Simulation summary

With RPBE at r2SCAN's lattice, we obtain for the complex formed by a Ca-for-Hf substitution and a N-for-O substitution (Ca_Hf–N_O) in monoclinic hafnium oxide [P2₁/c, No. 14] (charge +3, at a 3-fold site of O, C1 symmetry, local vibrational mode: the 2nd highest of 2) (remark: its lab check passed, but had no case like this; the structure may be metastable in r2SCAN; may lie within the host's longitudinal optical band) a harmonic vibrational frequency (96-site supercell, single k-point) of 835 cm-1.
Calculations on the band of the rock of CH3 bonded to Si (the highest in wavenumber of 3 such; 3 modes per cell) at the reacting site after the step SiMe3(NMe2) → SiMe3* + NMe2* on clean Cu(111) (0.9 nm² cell) with GGA-PBEsol (remark: such values missed their lab check in r2SCAN+rVV10; the product may have lower forms) yield a harmonic band position averaged over modes with intensities as weights of 796 cm-1.